Calculated properties

Formula  Case  Theory  Remark  E_B(Ru 3d5/2) (E_F = 0, calibrated to one experimental line) [eV]  Ru 3d5/2 chemical shift referenced to the substrate's own Ru 3d5/2 line [eV]
Ru(0001) with a quarter monolayer of atomic oxygen adsorbed at hcp hollows in a (2×2) arrangement  surface Ru atom (bonded to H, O and 9 Ru; 1.1 Å below the adsorbate-free surface's top heavy atom) beside the adsorbed product of the step MeOH → OMe* + H* (MeOH dissociates at a bond to H), adsorbate coverage of 0.99 per nm²  PBEsol ΔSCF on r²SCAN+rVV10 geometries  the product may have lower forms  279.99  0.00